monoclinic PtZrP2F2 (Pm, no. 6), nanosheet, 2L | PBE+D3(BJ) (remark: doubtful) | mean spacing of the layers 6.596 Å
monoclinic SnSSe (C2/m, no. 12) | PBE+D3(BJ) | mean spacing of the layers 5.912 Å